- fcc Rh Σ3(111)[1-10] symmetric tilt GB (coherent twin) with Al solute, areal solute density 1.33 atoms/nm²: PBEsol (remark: the same calculation in r2SCAN missed its lab check) segregation energy at the most stable site, relative to the most stable site in bulk Rh (negative = bound) -0.08 eV
- O diffusion along the coherent interface of Rh(111) with Ru(0001), matched at 1:1 surface cells, rotated by 0°, Ru strained by -0.6% and -0.6%: PBEsol (remark: the same calculation in r2SCAN missed its lab check; an idealized interface) segregation energy from the Rh lattice interior, most stable bulk site as reference (negative = stable segregation) -0.25 eV
- migration of carbon in the plane of the coincidence interface between Rh(111) and the Ti-terminated (111) face of TiN, 16:13 supercell match, relative rotation 13.9°, with the strain (-0.4% and -0.4%) applied to TiN: r²SCAN (remark: this method missed its lab check; an idealized interface; metastable, as the host can rebuild around the defect) segregation energy from the Rh lattice interior, most stable bulk site as reference (negative = stable segregation) -0.79 eV
- C diffusion along the coincidence interface of Rh(111) with Al-terminated α-Al2O3(0001), 3:1 supercell match, relative rotation 30°, with the strain (-2.2% and -2.2%) applied to Al2O3: PBEsol (remark: the same calculation in r2SCAN missed its lab check; an idealized interface; the cell's two interfaces act on each other across the thin layer) segregation energy from the Rh lattice interior, most stable bulk site as reference (negative = stable segregation) 0.18 eV